Calculated properties

Within rev-vdW-DF2, the reaction Ru(acac)* + O* → Ru(CH3C(O)CHC(CH2)O)* + OH* on Ru(0001) (acac: acetylacetonate) is found to have a C–H distance in the transition state, breaking bond of 1.55 angstrom, a d_TS(H-O), forming bond of 1.13 angstrom, an imaginary frequency of the transition state (magnitude, rigid slab) of 787 1/cm, a net charge on the adsorbate at the saddle point (Bader partitioning) of -0.88 e and a ZPE correction to the forward barrier of -0.16 eV.